Al2CdS2Se2 (C2) by DFT-PBEsol => density 3.90 g/cm³